Calculated properties

With harmonic transition-state theory on rev-vdW-DF2, we obtain for CH3CC* → CH3C* + C* on Rh(111) (remark: this method missed its lab check on barriers) a log10 of the forward rate constant in s⁻¹ (200 °C) of 5.2, a log10 of the forward rate constant in s⁻¹ (300 °C) of 6.5, a log10 of the forward rate constant in s⁻¹ (400 °C) of 7.4 and a log10 of the backward rate constant in s⁻¹ (300 °C, per site at unit coverages) of 1.6.
With harmonic transition-state theory on optB88-vdW//rev-vdW-DF2, we obtain for CCCHCHCHCC* → CHCHCC* + CHCC* on Mo(110) (remark: the same calculation in rev-vdW-DF2 missed its lab check on barriers) a log10 of the forward rate constant in s⁻¹ (200 °C) of 1.6, a log10 of the forward rate constant in s⁻¹ (300 °C) of 3.6, a log10 of the forward rate constant in s⁻¹ (400 °C) of 5.1 and a log10 of the backward rate constant in s⁻¹ (300 °C, per site at unit coverages) of 1.8.
With harmonic transition-state theory on rev-vdW-DF2, we obtain for the reaction CH2CCH* → CH2C* + CH* on Si/Ti-terminated C54-TiSi2(131) (axes a < b < c) (remark: this method missed its lab check on barriers; a much lower path may exist) a log10 of the forward rate constant in s⁻¹ (200 °C) of 1.7, a log10 of the forward rate constant in s⁻¹ (300 °C) of 3.7, a log10 of the forward rate constant in s⁻¹ (400 °C) of 5.2 and a log10 of the backward rate constant in s⁻¹ (300 °C, per site at unit coverages) of 4.0.
With harmonic transition-state theory on r²SCAN+rVV10//rev-vdW-DF2, we obtain for CH3CCH3* dissociation to CH3CCH2* + H* on the NiSi(111) surface exposing both Ni and Si (remark: the same calculation in rev-vdW-DF2 missed its lab check on barriers) a log10 of the forward rate constant in s⁻¹ (200 °C) of 4.5, a log10 of the forward rate constant in s⁻¹ (300 °C) of 6.1, a log10 of the forward rate constant in s⁻¹ (400 °C) of 7.2 and a log10 of the backward rate constant in s⁻¹ (300 °C, per site at unit coverages) of -4.2.
With harmonic transition-state theory on RPBE//rev-vdW-DF2, we obtain for the reaction AlH(N(CH3)2)* → Al(N(CH3)2)* + H* on Al-terminated γ-TiAl(110) (remark: no saddle, as the path falls straight to the products) a log10 of the forward rate constant in s⁻¹ (200 °C) of 7.7, a log10 of the forward rate constant in s⁻¹ (300 °C) of 8.5, a log10 of the forward rate constant in s⁻¹ (400 °C) of 9.0 and a log10 of the backward rate constant in s⁻¹ (300 °C, per site at unit coverages) of 8.9.
With harmonic transition-state theory on r²SCAN+rVV10//rev-vdW-DF2, we obtain for the surface reaction MoO(NH)Cl4(ads) → MoO(HCl)NCl3(ads) on Mo/N-terminated β-Mo2N(001) (remark: the same calculation in rev-vdW-DF2 missed its lab check on barriers; the barrier may be too low, as DFT didn't follow the whole path) a log10 of the forward rate constant in s⁻¹ (200 °C) of -1.6, a log10 of the forward rate constant in s⁻¹ (300 °C) of 1.0, a log10 of the forward rate constant in s⁻¹ (400 °C) of 2.9 and a log10 of the backward rate constant in s⁻¹ (300 °C) of 2.0.
Calculations on Ti(HF)NF3(ads) → TiNF3(ads) + HF(ads) on mixed-terminated (N/Ti) TiN(100) with harmonic transition-state theory on optB88-vdW//rev-vdW-DF2 (remark: the same calculation in rev-vdW-DF2 missed its lab check on barriers; freeing the products takes more than this barrier; a reactant or product has no intact minimum) yield a log10 of the forward rate constant in s⁻¹ (200 °C) of 8.8, a log10 of the forward rate constant in s⁻¹ (300 °C) of 9.6 and a log10 of the forward rate constant in s⁻¹ (400 °C) of 10.1.
Calculations on the reaction cyclo[C(CH2CH3)CH2CH2CHCH]* → EtCpH* + H* on Si-terminated NiSi2(111) (EtCpH: 1-ethylcyclopentadiene) with harmonic transition-state theory on r²SCAN+rVV10//rev-vdW-DF2 (remark: the same calculation in rev-vdW-DF2 missed its lab check on barriers; the barrier may be too low, as DFT didn't follow the whole path) yield a log10 of the forward rate constant in s⁻¹ (200 °C) of 1.3, a log10 of the forward rate constant in s⁻¹ (300 °C) of 3.3, a log10 of the forward rate constant in s⁻¹ (400 °C) of 4.7 and a log10 of the backward rate constant in s⁻¹ (300 °C, per site at unit coverages) of 4.7.
Calculations on N atom transfer from adsorbed CH3C(CH2)(CH3)N to the Si-terminated Mo5Si3(110) surface, leaving CH3C(CH2)CH3* with harmonic transition-state theory on r²SCAN+rVV10//rev-vdW-DF2 (remark: the same calculation in rev-vdW-DF2 missed its lab check on barriers) yield a log10 of the forward rate constant in s⁻¹ (200 °C) of 3.2, a log10 of the forward rate constant in s⁻¹ (300 °C) of 5.1, a log10 of the forward rate constant in s⁻¹ (400 °C) of 6.5 and a log10 of the backward rate constant in s⁻¹ (300 °C, per site at unit coverages) of 1.6.
With harmonic transition-state theory on r²SCAN+rVV10//rev-vdW-DF2, we obtain for the bond scission of adsorbed CH3CHCHC that gives CH3CCHC* and H* on ruthenium (10-11) (remark: the same calculation in rev-vdW-DF2 missed its lab check on barriers) a log10 of the forward rate constant in s⁻¹ (200 °C) of 11.6, a log10 of the forward rate constant in s⁻¹ (300 °C) of 11.8, a log10 of the forward rate constant in s⁻¹ (400 °C) of 12.0 and a log10 of the backward rate constant in s⁻¹ (300 °C, per site at unit coverages) of 6.7.
Calculations on CCHCH(O)CHC* → CCHCHO* + CHC* on Ir(111) with harmonic transition-state theory on r²SCAN+rVV10//rev-vdW-DF2 (remark: the same calculation in rev-vdW-DF2 missed its lab check on barriers) yield a log10 of the forward rate constant in s⁻¹ (200 °C) of 4.9, a log10 of the forward rate constant in s⁻¹ (300 °C) of 6.5, a log10 of the forward rate constant in s⁻¹ (400 °C) of 7.6 and a log10 of the backward rate constant in s⁻¹ (300 °C, per site at unit coverages) of 4.6.
With harmonic transition-state theory on rev-vdW-DF2, we obtain for PH3_ads → PH2_ads + H_ads on silicon-terminated tetragonal MoSi2(112) (remark: this method missed its lab check on barriers; the saddle has no imaginary mode on a rigid slab) a log10 of the forward rate constant in s⁻¹ (200 °C) of 10.0, a log10 of the forward rate constant in s⁻¹ (300 °C) of 10.2, a log10 of the forward rate constant in s⁻¹ (400 °C) of 10.3, a log10 of the backward rate constant in s⁻¹ (300 °C, per site at unit coverages) of 2.8 and a log10 of the reaction probability per collision from the gas (300 °C) of -0.4.
With harmonic transition-state theory on r²SCAN+rVV10//rev-vdW-DF2, we obtain for the reaction Cu(hfac)(vtms)* + O* → Cu(CF3C(O)CC(CF3)O)(vtms)* + OH* on Cu(111) (hfac: hexafluoroacetylacetonate, vtms: vinyltrimethylsilane, SiC5H12) (remark: the same calculation in rev-vdW-DF2 missed its lab check on barriers) a log10 of the forward rate constant in s⁻¹ (200 °C, per site at unit coverages) of 0.1, a log10 of the forward rate constant in s⁻¹ (300 °C, per site at unit coverages) of 2.3, a log10 of the forward rate constant in s⁻¹ (400 °C, per site at unit coverages) of 3.8 and a log10 of the backward rate constant in s⁻¹ (300 °C, per site at unit coverages) of -0.8.
With harmonic transition-state theory on rev-vdW-DF2, we obtain for the reaction of adsorbed TiCl4 with adsorbed Al to form adsorbed TiCl3 and adsorbed AlCl on the Al-terminated (110) facet of Al3Ti (remark: this method missed its lab check on barriers) a log10 of the forward rate constant in s⁻¹ (200 °C, per site at unit coverages) of 5.3, a log10 of the forward rate constant in s⁻¹ (300 °C, per site at unit coverages) of 6.7, a log10 of the forward rate constant in s⁻¹ (400 °C, per site at unit coverages) of 7.7 and a log10 of the backward rate constant in s⁻¹ (300 °C, per site at unit coverages) of 6.6.
Calculations on the reaction Sc(CH3)Cp2* → ScCp2* + CH3* on Al/Sc-terminated Al3Sc(111) with harmonic transition-state theory on r²SCAN+rVV10//rev-vdW-DF2 (remark: the same calculation in rev-vdW-DF2 missed its lab check on barriers; the barrier may be far too high, as the path may not begin at the reactant's lowest pose; the saddle is mainly another motion than the bond's breaking) yield a log10 of the forward rate constant in s⁻¹ (200 °C) of 5.2, a log10 of the forward rate constant in s⁻¹ (300 °C) of 6.6, a log10 of the forward rate constant in s⁻¹ (400 °C) of 7.6 and a log10 of the backward rate constant in s⁻¹ (300 °C, per site at unit coverages) of 3.9.
With harmonic transition-state theory on r²SCAN+rVV10//rev-vdW-DF2, we obtain for Cl atom transfer from adsorbed CH3Cl to the Si-terminated CoSi2(111) surface, leaving CH3* (remark: the same calculation in rev-vdW-DF2 missed its lab check on barriers) a log10 of the forward rate constant in s⁻¹ (200 °C) of 1.5, a log10 of the forward rate constant in s⁻¹ (300 °C) of 3.3, a log10 of the forward rate constant in s⁻¹ (400 °C) of 4.5, a log10 of the backward rate constant in s⁻¹ (300 °C, per site at unit coverages) of -10.4 and a log10 of the reaction probability per collision from the gas (300 °C) of -8.6.
With harmonic transition-state theory on rev-vdW-DF2, we obtain for the reaction MoOCl4* + SiH3* → MoOCl3* + SiH3Cl* on the Si-terminated Mo3Si(110) surface (remark: this method missed its lab check on barriers; further bonds break past the saddle) a log10 of the forward rate constant in s⁻¹ (200 °C, per site at unit coverages) of 5.5, a log10 of the forward rate constant in s⁻¹ (300 °C, per site at unit coverages) of 6.9, a log10 of the forward rate constant in s⁻¹ (400 °C, per site at unit coverages) of 7.8 and a log10 of the backward rate constant in s⁻¹ (300 °C, per site at unit coverages) of 2.6.
With harmonic transition-state theory on RPBE//rev-vdW-DF2, we obtain for the transfer of one CH3N(CH3)CH2CHN(CH3)CH3 ligand from adsorbed Co(CH3N(CH3)CH2CHN(CH3)CH3)Cl2 onto the Al/Co-terminated CoAl(110) surface to leave adsorbed CoCl2 (remark: may include the slab's own magnetism; the barrier may be far too high, as the path may not begin at the reactant's lowest pose) a log10 of the forward rate constant in s⁻¹ (200 °C) of -1.0, a log10 of the forward rate constant in s⁻¹ (300 °C) of 1.3, a log10 of the forward rate constant in s⁻¹ (400 °C) of 2.9 and a log10 of the backward rate constant in s⁻¹ (300 °C, per site at unit coverages) of 2.3.
Calculations on the reaction Ta(NH2)F2* + H* → Ta(NH2)F* + HF* on N-terminated ε-TaN(10-11) with harmonic transition-state theory on r²SCAN+rVV10//rev-vdW-DF2 (remark: the same calculation in rev-vdW-DF2 missed its lab check on barriers; freeing the products takes more than this barrier; a reactant or product has no intact minimum) yield a log10 of the forward rate constant in s⁻¹ (200 °C, per site at unit coverages) of -18.3, a log10 of the forward rate constant in s⁻¹ (300 °C, per site at unit coverages) of -12.8 and a log10 of the forward rate constant in s⁻¹ (400 °C, per site at unit coverages) of -8.8.
Calculations on the elementary step Al(CH3CH(CH2)CH3)2F* → Al(CH3CH(CH2)CH3)2* + F* over the Al–Rh-terminated (110) surface of RhAl with harmonic transition-state theory on RPBE//rev-vdW-DF2 yield a log10 of the forward rate constant in s⁻¹ (200 °C) of 4.9, a log10 of the forward rate constant in s⁻¹ (300 °C) of 6.4, a log10 of the forward rate constant in s⁻¹ (400 °C) of 7.4, a log10 of the backward rate constant in s⁻¹ (300 °C, per site at unit coverages) of 9.3 and a log10 of the reaction probability per collision from the gas (300 °C) of -10.0.
With harmonic transition-state theory on RPBE//rev-vdW-DF2, we obtain for the reaction chain-C6* → 2 CCC* on Si-terminated PtSi(011) (axes b < a < c) (chain-C6: a chain of bare carbon atoms) a log10 of the forward rate constant in s⁻¹ (200 °C) of -15.2, a log10 of the forward rate constant in s⁻¹ (300 °C) of -10.5 and a log10 of the forward rate constant in s⁻¹ (400 °C) of -7.2.
Calculations on the reaction Al(CH3CH(CH2)CH3)2(acac)* → Al(CH3CH(CH2)CH3)(acac)* + CH3CH(CH2)CH3* on Al-terminated RuAl(100) (acac: acetylacetonate) with harmonic transition-state theory on optB88-vdW//rev-vdW-DF2 (remark: the same calculation in rev-vdW-DF2 missed its lab check on barriers) yield a log10 of the forward rate constant in s⁻¹ (200 °C) of 3.6, a log10 of the forward rate constant in s⁻¹ (300 °C) of 5.2, a log10 of the forward rate constant in s⁻¹ (400 °C) of 6.3, a log10 of the backward rate constant in s⁻¹ (300 °C, per site at unit coverages) of 3.4 and a log10 of the reaction probability per collision from the gas (300 °C) of 0.0.
With harmonic transition-state theory on RPBE//rev-vdW-DF2, we obtain for the bond scission of adsorbed HCN that gives CH* and N* on cobalt (0001) a log10 of the forward rate constant in s⁻¹ (200 °C) of -0.8, a log10 of the forward rate constant in s⁻¹ (300 °C) of 1.6, a log10 of the forward rate constant in s⁻¹ (400 °C) of 3.3, a log10 of the backward rate constant in s⁻¹ (300 °C, per site at unit coverages) of 3.0 and a log10 of the reaction probability per collision from the gas (300 °C) of -6.7.
With harmonic transition-state theory on rev-vdW-DF2, we obtain for the reaction Al(CH3CH(CH2)CH3)I* → AlI* + CH3CH(CH2)CH3* on Al-terminated θ-CuAl2(001) (remark: this method missed its lab check on barriers) a log10 of the forward rate constant in s⁻¹ (200 °C) of 6.1, a log10 of the forward rate constant in s⁻¹ (300 °C) of 7.2, a log10 of the forward rate constant in s⁻¹ (400 °C) of 8.0 and a log10 of the backward rate constant in s⁻¹ (300 °C, per site at unit coverages) of 8.8.
With harmonic transition-state theory on RPBE//rev-vdW-DF2, we obtain for the IrCl3(a) + SiI3(a) → IrCl2(a) + SiClI3(a) step at the silicon-terminated (011) plane of IrSi (indexed with b < a < c) (remark: a bond is so stretched that an adsorbate may be little more than its pieces; a lower path, on which other bonds change too, may exist; the barrier may be far too high, as the path may not begin at the reactant's lowest pose; further bonds break past the saddle) a log10 of the forward rate constant in s⁻¹ (200 °C, per site at unit coverages) of 0.5, a log10 of the forward rate constant in s⁻¹ (300 °C, per site at unit coverages) of 2.6 and a log10 of the forward rate constant in s⁻¹ (400 °C, per site at unit coverages) of 4.1.
With harmonic transition-state theory on r²SCAN+rVV10//rev-vdW-DF2, we obtain for the reaction cyclo[C(CH2CH3)CH2CH2CHCH]* → EtCpH* + H* on Ni(111) (EtCpH: 1-ethylcyclopentadiene) (remark: the same calculation in rev-vdW-DF2 missed its lab check on barriers) a log10 of the forward rate constant in s⁻¹ (200 °C) of 9.7, a log10 of the forward rate constant in s⁻¹ (300 °C) of 10.2, a log10 of the forward rate constant in s⁻¹ (400 °C) of 10.6 and a log10 of the backward rate constant in s⁻¹ (300 °C, per site at unit coverages) of 7.0.
With harmonic transition-state theory on RPBE//rev-vdW-DF2, we obtain for the reaction Al(CH3CH(CH2)CH3)I2* → AlI2* + CH3CH(CH2)CH3* on Al-terminated Al3Ta(110) (remark: no saddle was found on the path) a log10 of the forward rate constant in s⁻¹ (200 °C) of 10.6, a log10 of the forward rate constant in s⁻¹ (300 °C) of 11.2, a log10 of the forward rate constant in s⁻¹ (400 °C) of 11.6, a log10 of the backward rate constant in s⁻¹ (300 °C, per site at unit coverages) of 12.2 and a log10 of the reaction probability per collision from the gas (300 °C) of -0.1.
With harmonic transition-state theory on optB88-vdW//rev-vdW-DF2, we obtain for the reaction AlH(iPr-amd)* → Al(iPr-amd)* + H* on Al/Ni-terminated NiAl(110) (iPr-amd: N,N'-diisopropylacetamidinate) (remark: the same calculation in rev-vdW-DF2 missed its lab check on barriers) a log10 of the forward rate constant in s⁻¹ (200 °C) of 12.0, a log10 of the forward rate constant in s⁻¹ (300 °C) of 12.2, a log10 of the forward rate constant in s⁻¹ (400 °C) of 12.3 and a log10 of the backward rate constant in s⁻¹ (300 °C, per site at unit coverages) of 11.5.